Task: estimate the PBEsol on HSE06 geometries result for O on C's site next to S on C's site in 4H-SiC (space group P63mc) (4H polytype, charge +1, spin 1/2, on the hexagonal site of C and the hexagonal site of C, about C1 symmetry, nucleus: Si with 1 O at 1.77 Å and 3 C at 1.84 to 1.88 Å, 3.22 Å from the atom with the most spin) (remark: probably depends on the cell's size; sensitive to the k-mesh; rough, as it's sensitive to the k-mesh; the isotropic part lacks core polarization).
Answer: isotropic ²⁹Si hyperfine parameter A_iso -52.9 MHz and axial spin-dipolar term b of the ²⁹Si A-tensor (A∥ = a_iso + 2b) -1.14 MHz

Q: What does hybrid DFT (HSE06) give for the indium–selenium complex (In_Si–Se_Si) in Si-I (charge 0, spin 1/2, about C3v symmetry, nucleus: Si with 4 Si at 2.35 to 2.36 Å, 3.86 Å from the atom with the most spin, mean of 3 alike) (remark: probably depends on the cell's size; the isotropic part lacks core polarization)?
A: The isotropic ²⁹Si hyperfine parameter A_iso is -13.5 MHz and the axial spin-dipolar term b of the ²⁹Si A-tensor (A∥ = a_iso + 2b) is -0.69 MHz.